Simulation summary

We ran HSE06 on a nearest-neighbor Ti_Ga–Li_Ga pair in monoclinic Ga2O3 (in its lowest form at each charge) (remark: not checked against measurements) and found that its relaxation volume (charge 0) is 2.9 Å³.
We ran transition-state theory with Eckart tunneling on r²SCAN-D4//ωB97X-D3(BJ) on the gas-phase reaction Hf(MeCp)2(CH3)2 + SiF(OH)(OSiH3)2 → Hf(OSiF(OSiH3)2)(MeCp)(CH3)2 + MeCpH (second reactant: a molecular model of a silanol beside a fluoride; surface modeled: silica; MeCpH: 1-methylcyclopentadiene) (remark: not checked against measurements; part of the path wasn't followed, so the barrier may be higher) and found that its log10 of the rate constant in cm³ molecule⁻¹ s⁻¹ (100 °C, high-pressure limit) is -22.5, its log10 of the rate constant in cm³ molecule⁻¹ s⁻¹ (200 °C, high-pressure limit) is -21.5, its log10 of the rate constant in cm³ molecule⁻¹ s⁻¹ (300 °C, high-pressure limit) is -20.9 and its log10 of the rate constant in cm³ molecule⁻¹ s⁻¹ (400 °C, high-pressure limit) is -20.4.
We ran DD-PBE0 on r²SCAN geometries on an excess Ca atom in non-crystalline Al3O3N (Fermi level at mid-gap) (remark: not checked against measurements; a learned potential made the glass) and found that its most stable charge state is 2 e.
We ran r²SCAN molecular dynamics on one impact of a neutral 25 eV He atom on rearranged form of bare β-Si3N4(0001) (incident along the normal, on a line that passes 1.78 Å from N 0.8 Å below the top and 0.46 Å from Si 1.9 Å below the top, slab at 0 K, depths below the host's highest atom, negative above it) (remark: the pseudopotentials make the closest collision's repulsion too low; one trajectory, not a mean) and found that its distance from the projectile to its nearest atom (at 11.3 fs) is 1.29 Å, its distance from the projectile to its nearest atom (at 13.9 fs) is 1.58 Å, its distance from the projectile to its nearest atom (at 21 fs) is 1.48 Å, its distance from the projectile to its nearest atom (at 28.6 fs) is 1.81 Å, its distance from the projectile to its nearest atom (at 35.6 fs) is 2.70 Å and its distance from the projectile to its nearest atom (at 42.5 fs) is 3.01 Å.
When COOH adsorbed on Al-terminated NiAl(100) is calculated with r²SCAN+rVV10//rev-vdW-DF2 (remark: the same calculation in rev-vdW-DF2 missed its lab check), the formation energy (against H2O(g), CH4(g) and H2(g)) is 0.47 eV.
When the reaction Pt(MeCp)(CH3)3(g) + (CH3)3CNH2(g) → Pt(s) + CH3C(CH2)NH2(g) + 5 C2H4(g) is calculated with rev-vdW-DF2 (remark: this method missed its lab check, putting depositions too far uphill), the electronic reaction energy is 2.63 eV, the reaction free energy with each gas at 1 bar (200 °C) is -0.62 eV, the reaction free energy with each gas at 1 bar (300 °C) is -1.24 eV and the reaction free energy with each gas at 1 bar (400 °C) is -1.84 eV.
We ran PBEsol ΔSCF on r²SCAN+rVV10 geometries on a C atom (in C6H18N3Zr; bonded to 3 H and N; one of 6 alike) of the adsorbed product of the step O-H* + Zr(NMe2)4 → O-Zr(NMe2)3* + HNMe2 on amorphous Ta2O5 with 4.7 OH per nm² (coverage 0.79 per nm²) (remark: its lab check passed, but had no case like this; one small patch, and a learned potential made the glass; the surface is metastable, as it has a lower form; the product may have lower forms) and found that its core-level C 1s binding energy (from the vacuum level of the adsorbate-free surface, calibrated to one measured line) is 290.10 eV.
We ran PBEsol on the band of the Ti-O stretch of O bonded to Hf and Ti (one mode per cell) at the reacting site after the step Hf-O-H* + Ti(OMe)4 → Hf-O-Ti(OMe)3* + MeOH (earlier: HfCl4 binds at O-H and loses Cl as HCl, then H2O replaces the grafted group's Cl with OH, releasing HCl (three times)) on OH-terminated α-cristobalite SiO2(101) with 4.9 single Si-OH groups per nm² (1.6 nm² cell) (remark: not checked against measurements; the product may have lower forms; less sure, as it couples to atoms that were held; rough, from few k-points) and found that its infrared intensity (per cell, summed over both in-plane directions) is 340 km/mol.
We ran r²SCAN+rVV10 on Hf0.5Zr0.5O2 (polar orthorhombic Pca2₁) doped with Sr on 3.12% of the cation sublattice and charge-balanced by vacancies on 1.56% of O sites (clamped to the polar phase's (001) plane at +2% biaxial strain, in its own lowest orientation, one quasi-random Zr16Hf15SrO63 cell) and found that its volume per cation site is 34.47 Å³ and its mean in-plane stress (positive if tensile) is 5.6 GPa.
When a lone Mn ad-atom on Ag(100) is calculated with r²SCAN+rVV10, the energy change on exchange with a surface atom is -0.222 eV.
We ran r²SCAN+rVV10//rev-vdW-DF2 on the elementary step cyclo[CH2CH2CH2CHCH]* → cyclo[CH2CH2CHCHCH]* + H* on the Hf/N-terminated HfN(100) surface (remark: not checked against measurements) and found that its reaction energy (each species adsorbed separately) is -0.17 eV.
We ran PBEsol ΔSCF on r²SCAN+rVV10 geometries on a surface O atom (bonded to 3 Ti, and to Zr of the adsorbate; 0.8 Å below the adsorbate-free surface's top heavy atom) beside intact adsorbed ZrCl4 on pristine (101) facet of anatase TiO2 (coverage 0.86 per nm²) (remark: its lab check passed, but had no case like this) and found that its core-level O 1s binding energy (from the vacuum level of the adsorbate-free surface, calibrated to one measured line) is 535.78 eV and its core-level O 1s binding-energy shift (relative to the substrate's own line) is 0.11 eV.
We ran r²SCAN on Pb_In in ZnInGaO4 (R3m) (ordered model, charge +1) and found that its distance from Pb to O (the 6 nearest O) is 2.20 Å and its stretching force constant between Pb and O (the 6 nearest O) is 5.8 eV/Å².
When an O atom (of a hydroxyl; neighbours Zn at 1.96 Å (which has 5 O), Ga at 2.07 Å (4 O), Zn at 2.09 Å (4 O); H at 0.995 Å; 1.0 Å from the defect) at interstitial H (charge -1; as a hydroxyl; nearest metals Zn at 2.4 Å, In at 2.6 Å, Ga at 2.6 Å, Ga at 2.6 Å and Zn at 2.7 Å) in amorphous In-Ga-Zn oxide (In:Ga:Zn = 1:3:6) is calculated with r²SCAN (remark: such values missed their lab check; a learned potential made the glass; metals trap two of the electrons, and in HSE06 such forms are almost never as stable as charge +1), the quadrupole coupling C_Q of ¹⁷O is -3.55 MHz and the field-gradient asymmetry η is 0.21.
When heavily sulfur-doped GaSb (F-43m, 1.1×10²¹ dopant atoms/cm³ on 6.25% of the antimony sites) (periodic array of neutral dopants, at the undoped r2SCAN+rVV10 lattice, no spin-orbit coupling) is calculated with TASK on r²SCAN geometries (remark: not checked against measurements), the Fermi level above the conduction band edge (undoped host with as many electrons in rigid bands) is 0.700 eV and the density of states at the Fermi level (undoped host with as many electrons in rigid bands) is 5.5e+21 per eV per cm³.
When Y diffusion by exchange with a vacancy in TiC (Fm-3m) (on Ti's site, paired with a vacancy of Ti) is calculated with optB86b-vdW on r²SCAN geometries (remark: the same calculation in r2SCAN missed its lab check; an upper bound; a lower path may be missing), the activation energy of diffusion at a fixed vacancy concentration is 4.35 eV.
We ran RPBE//rev-vdW-DF2 on Si2Cl6 adsorbed on Si-terminated IrSi(011) (axes b < a < c) precovered with 3.8 PF3 per nm² (1.57 nm² cell) (remark: the same calculation in rev-vdW-DF2 missed its lab check on clean surfaces) and found that its adsorption energy (negative if bound) is 0.40 eV and its change in adsorption energy from the clean surface (positive if weaker) is 0.00 eV.
When diffusion of the Ti self-interstitial along the coincidence interface of C54 TiSi2(001) with Si-terminated 3C-SiC(111) (matched at 3:7 surface cells, rotated by 10.7°, SiC strained by 1.6% and 1%, with a the shortest axis and c the longest) is calculated with PBEsol (remark: the same calculation in r2SCAN missed its lab check; an idealized interface), the segregation energy from the same defect in bulk TiSi2 (negative if bound) is -2.13 eV.
We ran ωB97X-D3(BJ) on the protolytic elimination of HCl from Hf(CH3O)2Cl2 + CH3OH to form Hf(CH3O)3Cl in the gas phase and found that its Hf-O distance (new bond in the first product) is 1.91 Å, its Hf-O Mayer bond order (new bond in the first product) is 1.04, its Hirshfeld charge on the Hf in the first product is 0.82 e, its H-Cl distance (new bond in the second product) is 1.28 Å and its H-Cl Mayer bond order (new bond in the second product) is 0.99.
When an O atom (bonded to 2 In and 2 Zn; 3.98 Å from the defect) at interstitial H (charge -1; as a hydroxyl; nearest metals Ga at 2.4 Å, In at 2.5 Å, Ga at 2.7 Å, Zn at 2.7 Å and In at 2.7 Å) in amorphous indium gallium zinc oxide with an atomic ratio of In:Ga:Zn = 2:1:1 is calculated with HSE06 on r²SCAN geometries (remark: such values missed their lab check; a learned potential made the glass; metals trap two of the electrons, and in HSE06 such forms are almost never as stable as charge +1; includes a lasting rearrangement of the glass), the quadrupole coupling C_Q of ¹⁷O is -2.11 MHz.
We ran HSE06 on a nearest-neighbor F_i–Mg_Si pair in 4H-SiC (P6_3mc) (on the quasi-cubic site of Si, net spin 1 μB at charge 0 and 0 μB at charge -1) and found that its transition level above valence band (0/-1) is 1.10 eV and its transition level below conduction band (0/-1) is 2.04 eV.
We ran PBE0-D3(BJ)/SMD//B3LYP-D4 on hydrolytic Si–N scission mediated by aqueous NH3 in a Si(NH2)2(OH)-NH2 cluster representing silicon nitride (3 further explicit waters, etchant at 1 mol/L, direct path with no adduct) (remark: this method missed its lab check) and found that its Gibbs energy of the reactant complex relative to the separated reactants (25 °C) is 8.4 kJ/mol, its Gibbs energy of the transition state relative to the separated reactants (Si-O forms, Si-N breaks and H transfer, 25 °C) is 55.4 kJ/mol and its Gibbs energy of the product complex relative to the separated reactants (25 °C) is -43.5 kJ/mol.
We ran HSE06 on r²SCAN geometries on a Zn atom (bonded to 4 O; 2.98 Å from the defect) at interstitial H (charge -1; as a hydroxyl; nearest metals Ga at 2.5 Å, Zn at 2.6 Å, Zn at 2.6 Å, Zn at 2.9 Å and Ga at 2.9 Å) in amorphous indium gallium zinc oxide with an atomic ratio of In:Ga:Zn = 1:1:4 (remark: such values missed their lab check; a learned potential made the glass; it may ionize in a larger cell; metals trap two of the electrons, and in HSE06 such forms are almost never as stable as charge +1) and found that its quadrupole coupling C_Q of ⁶⁷Zn is 15.3 MHz.
We ran DD-r²SCAN + one-dimensional multiphonon theory with HSE06 coupling on As on O's site in wurtzite ZnO (P63mc) (net spin 1 μB at charge +4 and 0 μB at charge +3) (remark: it has rearranged away from the named sites; one charge is never the lowest (negative U); the same atoms are lower as another defect; an unsure charge correction; the repulsion is overstated; such values missed their lab check badly, and real capture can be far faster) and found that its direct multiphonon capture cross-section at 300 K (hole capture at charge +3) is 1e-22 cm².
When a random O atom in a-InGaO (In:Ga = 1:5) (defect-free) is calculated with r²SCAN with half a core hole (remark: such values missed their lab check; a learned potential made the glass), the onset of the O K-edge absorption (where the cross-section reaches 0.25 Mb, with 1 eV broadening, calibrated to ZnO's measured peak, mean over 64 sites) is 532.69 eV, the onset of the O K-edge absorption (where the cross-section reaches 0.25 Mb, with 1 eV broadening, calibrated to ZnO's measured peak, lowest of 64 sites) is 530.89 eV, the onset of the O K-edge absorption (where the cross-section reaches 0.25 Mb, with 1 eV broadening, calibrated to ZnO's measured peak, highest of 64 sites) is 533.47 eV, the scatter (1σ) of the onset of the O K-edge absorption (over 64 sites) is 0.52 eV, the onset of the O K-edge absorption (where the cross-section reaches 0.25 Mb, with 1 eV broadening, calibrated to ZnO's measured peak, mean over the 37 sites where it's bonded to 3 Ga) is 532.93 eV and the onset of the O K-edge absorption (where the cross-section reaches 0.25 Mb, with 1 eV broadening, calibrated to ZnO's measured peak, mean over the 21 sites where it's bonded to 1 In and 2 Ga) is 532.40 eV.
When the reaction As-Se + H2 → As-H + H-Se of one molecule with one As-Se bond in As2Se3 in non-crystalline form (at one 2.67 Å bond picked for a low transition state, with the attacked As bonded to 3 Se, and the leaving Se to 2 As at an angle of 108° to the bond, at the transition state) is calculated with r²SCAN+rVV10 (remark: a learned potential made the glass), the Bader charge of the attacked As is 0.62 e, the Bader charge of the leaving Se is -0.47 e, the Bader charge of the molecule's attacking H is -0.19 e and the Bader charge of the transferred H is 0.13 e.
When a nearest-neighbor P_N–Cd_Ga pair in α-GaN (charge 0, spin 1/2, about Cs symmetry, nucleus: Ga with 3 N at 1.92 to 1.94 Å and 1 P at 2.22 Å, 2.22 Å from the atom with the most spin, mean of 2 alike) is calculated with HSE06 (remark: the isotropic part lacks core polarization), the isotropic ⁶⁹Ga hyperfine coupling a is -52.9 MHz and the axial ⁶⁹Ga hyperfine coupling b (A∥ = a + 2b) is 1.66 MHz.
We ran r²SCAN on r²SCAN+rVV10 geometries on a C atom (in C2F3O2; bonded to 3 F and C) of the adsorbed product of the step OH* + CF3COOH → O2CCF3* + H2O on bixbyite (Ia-3) Y2O3 with a hydroxylated (111) face carrying bridging OH at an areal density of 3.1 nm⁻² (coverage 0.52 per nm²) (remark: the product may have lower forms) and found that its Bader charge of C (ground state) is 1.79 e.
When a polar Pca2_1 HfO2(001) slab between the (110) faces of two molybdenum electrodes shorted together (8 cation planes thick, bcc Mo strained to fit the film, abrupt single-domain model, polarization counted from cubic fluorite, with 1/2 N added for each outermost cation at its top interface, polarized toward the top interface) is calculated with PBEsol on r²SCAN+rVV10 geometries (remark: the same calculation in HSE06 missed its lab check), the electron barrier (interface that the polarization points away from) is 1.61 eV, the electron barrier (interface that the polarization points toward) is 1.58 eV, the hole barrier (interface that the polarization points away from) is 2.76 eV and the hole barrier (interface that the polarization points toward) is 2.78 eV.
We ran ωB97M-V//r²SCAN+rVV10 on the reaction O-H* + Cu(hfac)(vtms) → O-Cu(vtms)* + Hhfac (first ligand exchange; vtms = vinyltrimethylsilane) on hydroxylated HfO2 (monoclinic) (-111), 2.3 terminal + 2.3 bridging OH/nm^2 (1.31 nm² cell) (remark: not checked against measurements) and found that its reaction energy (from the separated reactants to the separated products) is 0.67 eV, its reaction energy (from the separated reactants to the separated products, at the best site found) is -0.19 eV, its reaction energy (from the separated reactants to the adsorbed products, before desorption) is -0.23 eV and its desorption energy of the gaseous product is 0.90 eV.
We ran r²SCAN ΔSCF on r²SCAN+rVV10 geometries on an O atom (in O3Ru; bonded to Ru, and to In of the surface) of reacted RuO4 (split into O3Ru (on In and P) and O (on In and P)) on bare InP(110) (coverage 0.68 per nm²) (remark: not checked against measurements; other products may be lower; less sure, as electrons probably drifted into a level that the hole pulls down) and found that its core-level O 1s binding-energy shift (relative to O bonded to Ru in gaseous RuO4) is -4.25 eV and its final-state (screening) part of the O 1s shift (relative to O bonded to Ru in gaseous RuO4) is -2.73 eV.
We ran HSE06 on r²SCAN+rVV10 geometries on monoclinic P21/c ZrO2 co-doped with Ge (3.12%) and Ti (3.12%) on the cation sublattice (stress-free, one quasi-random Zr30GeTiO64 cell) (remark: not checked against measurements) and found that its energy relative to the polar Pca21 phase is -59.7 meV per formula unit.